Simulation summary

Compound	System	Theory	Remark	Result
low quartz (silicon(IV) oxide)	Y_Si defect, defect charge 0, electron spin 1/2, point symmetry ~C1	PBEsol on HSE06 geometries	-	total spin population on the O atoms 1.01 electrons; total spin population on the Si atoms 0.00 electrons; total spin population on the Y atoms -0.01 electrons
Zr(NMe2)4 adsorbed on hydroxylated hexagonal La2O3(0001), with 10.0 OH per nm²	molecular adsorption, coverage 0.83 nm⁻²	RPBE-D3//r2SCAN+rVV10	not checked against measurements; one of several forms of this termination; the surface is metastable, as it has a lower form	E_slab+ads − E_slab − E_ads,free -1.97 eV
the gas-phase reaction In(NMe2)2(OiPr) → In(NMe2)(OiPr) + NMe2	-	a collision-limit estimate on CCSD(T)//PBE0-D3(BJ)	not checked against measurements	log10(k∞,max/s⁻¹) at 200 °C -5.8; log10(k∞,max/s⁻¹) at 300 °C -1.3; log10(k∞,max/s⁻¹) at 400 °C 1.9
bond cleavage in Ta(NH₃)I₃* yielding Ta(NH₃)I₂* + I* on ε-TaN(101̄1) terminated by N atoms	-	harmonic transition-state theory on RPBE//rev-vdW-DF2	the saddle has no imaginary mode on a rigid slab	log₁₀ of the forward rate constant kf (s⁻¹) at 200 °C 12.1; log₁₀ of the forward rate constant kf (s⁻¹) at 300 °C 12.2; log₁₀ of the forward rate constant kf (s⁻¹) at 400 °C 12.2; 300 °C reverse rate constant per site at unit coverages, log10(k/s⁻¹) 4.1
NH₂/NH-terminated amorphous Si₃N₄ (4.3 NH₂/nm², 4.3 NH/nm²)	1,3-diisopropylimidazol-2-ylidene adsorbed, slab cell with a surface area of 2.33 nm²	r2SCAN+rVV10	one patch of a glass that a learned potential made; the slab has a lower form	shortest C–H distance between the molecule and the surface (C in the molecule, H in the surface) 2.12 Å; Bader charge of the adsorbate 0.03 e
amorphous Ga-Zn oxide (Ga:Zn = 1:2)	O atom (neighbours Ga at 1.86 Å (which has 4 O), Zn at 2.02 Å (4 O), Zn at 2.12 Å (4 O), Ga at 2.17 Å (4 O); 2.31 Å from the defect) at interstitial H (charge -1; as H on metal; nearest metals Ga at 1.6 Å, Zn at 1.8 Å, Zn at 2.8 Å, Ga at 2.9 Å and Ga at 2.9 Å)	DFT-r2SCAN	such values missed their lab check; a learned potential made the glass; usually not the lowest form at this charge	C_Q (e²qQ/h) of ¹⁷O 1.36 MHz; asymmetry parameter η of the electric field gradient tensor 0.16
nitrogen incorporated in place of oxygen in an amorphous oxide of In, Ga and Zn in the atomic ratio 5:1:6	charge +1, as N bonded to an O, with O bonded to Ga at 1.90 Å, In at 2.35 Å, and N bonded to Zn at 1.98 Å, In at 2.15 Å, In at 2.23 Å	DFT-r2SCAN	a learned potential made the glass	oxygen–nitrogen bond length 1.524 Å; highest harmonic LVM wavenumber of the defect in a rigid host 753 cm^-1; net charge on that O (Bader partitioning) -0.92 e; net charge on that N (Bader partitioning) -0.83 e
the gas-phase dissociative electron attachment e⁻ + ZrCl2(NH2)2 → ZrCl(NH2)2 + Cl⁻	-	PBE0-D3(BJ)//ωB97X-D3(BJ)	not checked against measurements	0 K thermochemical threshold energy 1.52 eV